crystal  symmetry  case  method  result
GaTe  -  two-dimensional crystal, uniaxially strained by +0.75% along a shortest lattice vector  PBEsol  ionization potential (IP) 5.3 eV
Mn3CoNi4  Cmmm  +1.6% biaxial strain in the (001) plane  PBE  volume 12 Å³/atom